We ran DFT (r2SCAN) on K3Na2SnAs3 (space group Cmce) and found that its electronic band gap at the r2SCAN level without SOC is 1.13 eV.